First-principles data

The reaction Cl* + MoO2Cl2 → MoO2Cl3* (bound by one of its O in the place of that Cl) on chlorinated monoclinic HfO2(-111), with 2.3 terminal Cl and 6.9 bridging Cl per nm² (1.31 nm² cell) was studied in HSE06-D3(BJ)//r2SCAN+rVV10 (remark: not checked against measurements; includes the strain of a crowded layer), where its ΔE, separated reactants → adsorbed products equals -0.60 eV. The reaction ZnEt2 → ZnEt* + Et* (ZnEt2 = diethylzinc) at a full inhibitor layer of butanethiol (bound by BuSH → C4H9S* + ½ H2; 5.9 per nm²) on bare Mo(110) surface (1.54 nm² cell) was studied in r2SCAN+rVV10 (remark: not checked against measurements; the inhibitors move aside, over an unknown barrier), where its ΔE, separated reactants → adsorbed products equals 0.29 eV.